Computed values

| Compound | Symmetry | Theory | Remark | Result |
|---|---|---|---|---|
| uranium ruthenium carbide (U2RuC2) | I4/mmm, no. 139 | MGGAC | - | magnetic moment 0.44 Bohr magnetons per atom |
| intermetallic NiAgSn6 | R-3, no. 148 | HSE06 | - | average DOS within approximately ±0.4 eV of the Fermi level 0.361 states/eV per atom |
| scandium hafnium titanium carbide (ScHf2TiC4) | P2/m, no. 10 | r²SCAN | - | ρ 8.654 g/cm^3; ⟨dNN⟩ 2.269 angstrom; a-axis lattice constant 5.581 angstrom; unit-cell parameter b 3.235 angstrom; lattice constant c 5.613 angstrom; β (conventional cell) 109.5 degrees |
| tin lead silicide (Sn5Pb4Si) | Cm, no. 8 | SevenNet-0 (machine-learned potential) | without LO-TO splitting | highest Γ-point phonon frequency 300 cm-1 |